First-principles data

L12 trinickel silicide, (111) slab, t_film = 6.1 Å by DFT-PBE => surface energy σ 1.84 J/m²
SnGe [F-43m, no. 216], (110) slab, film thickness: 10.8 Å, termination: H by hybrid DFT (HSE06) => calculated energy band gap 1.18 eV
PtSiS [P213, no. 198], neutral silicon vacancy, 24-atom cell, chemical potentials of the pure elements by DFT-PBEsol (remark: doubtful: it includes the strain energy of another functional's geometry) => defect formation energy 4.28 eV
Bi2Sb2STe5 [Cm, no. 8], (010) slab, t_film = 6.4 Å by DFT-PBEsol => E_vac − EF 4.58 eV
silicon carbide [I-4m2, no. 119], neutral lithium interstitial, Si-rich chemical potentials, 32 atoms per supercell, biaxial ε∥ = +1% in (001) by SevenNet-l3i5+D3(BJ) (machine-learned potential) => defect formation energy 1.03 eV
AlGa3N4 [Pm-3m, no. 221] by CHGNet 0.3.0+D3(BJ) (machine-learned potential) => mixing energy relative to AlN and GaN in the Fm-3m structure 21.15 meV/atom
pyrochlore yttrium hafnate [Fd-3m, no. 227], indium on the hafnium site, substituted fraction x = 1/8 by r²SCAN+rVV10 => net spin magnetic moment per cell 1 μ_B, largest atomic spin magnetic moment 0.120 μ_B
CsK2RbN2O16Br2 [C222] by vdW-DF => volume per atom 17.3 A^3/atom
ilmenite-type cadmium metastannate, (11-20) slab, t_film = 11.0 Å by DFT-PBEsol => IP 6.87 eV
NaCrSe2 [R-3m, no. 166], (11-20) slab, t_film = 7.4 Å by DFT (r2SCAN) => conduction band minimum below the vacuum level 4.18 eV
hexagonal cadmium telluride, neutral hydrogen interstitial, 36-atom host supercell, Te-rich regime by AM05 (remark: doubtful: it includes the strain energy of another functional's geometry) => defect formation energy 1.73 eV
MoNi [P4/nmm, no. 129], (101) slab, t_film = 10.9 Å by DFT-PBE => surface energy σ 2.59 J/m²
Ni, (110) film, about 7 Å thick, with Cu for the outermost Ni by DFT-PBEsol => calculated energy band gap 0.00 eV
Na2ZnGeO4 [C2221, no. 20], (110) slab, t_film = 10.9 Å by SCAN => conduction band minimum below the vacuum level 2.58 eV
NbRh, (110) film, about 8 Å thick, with Ir for the outermost Rh by DFT-PBEsol => near-Fermi-level density of states (DOS, window half-width ≈ 0.2 eV) 1.151 states/eV per atom
Cd3MgZn2O6 [P31m, no. 157], (10-10) slab, t_film = 10.1 Å by HSE06@PBE => calculated energy band gap 2.29 eV